First-principles data

rhombohedral La$_{2}$SnBr$_{2}$ (R$\bar{3}$m, #166), cell parameters taken from La$_{2}$SnI$_{2}$ / LDA+SOC / computed band gap: 0.26 eV
tetragonal Cu$_{2}$MnGeS$_{4}$ (I$\bar{4}$2m, #121) / PBEsol / net moment: 0.61 μB/atom
trigonal Sr$_{2}$SeI$_{2}$ (P$\bar{3}$m1, #164), cell parameters taken from Sr$_{2}$TeI$_{2}$ / HSE06+D3(BJ) / computed smallest direct gap: 4.106 eV / median energy of the optical transitions: 7.546 eV
monoclinic MgZnO$_{2}$ (Cm, #8), biaxial ε$_{∥}$ = -1.6%, (001) plane / HSE06@PBE / computed band gap: 3.67 eV; vs measured: Mg0.5Zn0.5O (alloy): band gap 4.5 eV (film, metastable solid solution)